| Crystal | Symmetry | System | Theory | Remark | Result |
|---|---|---|---|---|---|
| ZnTe | F-43m | Ga on Zn's site, charge +1, no free-carrier scattering, 1e20 defects/cm³ | HSE06 (partly with r2SCAN force constants) + T-matrix and Boltzmann transport | the same calculation in r2SCAN missed its lab check on dopants that give free carriers | κ_lat at 300 K with the defects modeled as pure mass disorder 17.9 W/(m K) |
| rock salt MgO | - | hafnium substitutional on magnesium (HfMg), charge +1, spin 1/2, about D4h symmetry, nucleus: Hf with 6 O at 2.08 to 2.17 Å, part of the defect and with the most spin | DD-PBE0 on HSE06 geometries | hardly checked against measurements for such a metal; the orbital term is left out, and may be large; the isotropic part lacks core polarization | ¹⁷⁷Hf Fermi contact hyperfine interaction -117 MHz; ¹⁷⁷Hf anisotropic hyperfine parameter b (A∥ = a + 2b) -18.3 MHz |
| interstitial hydrogen near the interface of SiO2 with Si0.5Ge0.5(001) pseudomorphically strained to Si | - | 0.6 Å deep in the amorphous SiO2 measured from interface #1, number of Si bonds 1 for charge +1 e and 1 for charge -1 e | HSE06 | one site in one model; its rebonding leaves an atom further out short of a bond | total spin moment in charge state 0 1 Bohr magnetons; distance from the H atom to its nearest bonded neighbor, Si, in the 0 charge state 1.479 Å; q_IAO(H), charge state 0 -0.15 e; largest atomic Hirshfeld spin population, on Si, charge state 0 0.49 Bohr magnetons |
| gas-phase dissociation S(OiPr)2 → S(OiPr) + OiPr | - | - | r2SCAN-D4//ωB97X-D3(BJ) | not checked against measurements | 0 K bond dissociation energy 2.56 eV |
| diamond cubic Si | Fd-3m | complex of a substitutional boron atom and a substitutional platinum atom (BSi–PtSi), N↑ − N↓ equivalent to 1 μB at q = 0 and 0 μB at q = -1 | DD-r2SCAN | such values missed their lab check | Franck–Condon shift dFC in charge state 0, from the geometry of charge state -1 0.09 eV; SHR in charge state 0, from the geometry of charge state -1 3.9; effective phonon energy ħΩ in charge state 0, along the 0/-1 configuration coordinate 23 meV; Franck–Condon shift dFC in charge state -1, from the geometry of charge state 0 0.09 eV; SHR in charge state -1, from the geometry of charge state 0 4.0; effective phonon energy ħΩ in charge state -1, along the 0/-1 configuration coordinate 24 meV |
| gaseous OsC8H7O2 in the saturated vapor over solid Os2(C5H4Me)2(CO)4 | - | molecular crystal, sp. gr. P21/c, Z(primitive) = 2, assumed isotypic with the Ru analogue | r2SCAN-D4//rev-vdW-DF2 | the same calculation in rev-vdW-DF2 missed its lab check on differences between like compounds; melting and decomposition are ignored; this method overstates metal-organics' vapor pressures, on average over tenfold | vapor mole fraction yi at P_sat = 1 Torr 2.7e-07 |
| amorphous In-Ga oxide (In:Ga = 1:5) | - | defect-free | HSE06 on r2SCAN geometries | such values missed their lab check; a learned potential made the glass | mean size of the quadrupole coupling C_Q of ⁷¹Ga, highest of 8 quenched samples 19.3 MHz; 1σ scatter of the mean quadrupole coupling constant magnitude C_Q of ⁷¹Ga over 8 quenched samples 0.9 MHz |
| β-Ga2O3(010) slab with a fluorinated surface holding 11.6 F per nm² | - | ligand transfer F* + AlCl2(CH3) → Cl* + AlFCl(CH3), which hands Cl to a top Ga atom (originally bonded to 3 F and 2 O), cell area 1.37 nm² | ωB97M-V//r2SCAN+rVV10 | not checked against measurements; the surface is metastable, as it has a lower form | energy of the most stable bound state found, relative to the separated reactants -3.22 eV; ΔE (most strongly bound state found → separated products) 2.59 eV |